DFT results

cubic Y2O3 (Ia-3, No. 206), Cl_O, charge -1, spin 1, about C1 symmetry, nucleus: Y with 6 O at 2.23 to 2.36 Å, 5.45 Å from the atom with the most spin by DD-PBE0 on HSE06 geometries (remark: hardly checked against measurements for such a metal; the orbital term is left out, and may be large; the isotropic part lacks core polarization) -> isotropic part of the ⁸⁹Y hyperfine tensor -9.66 MHz, anisotropic ⁸⁹Y hyperfine parameter b (A∥ = a + 2b) -1.34 MHz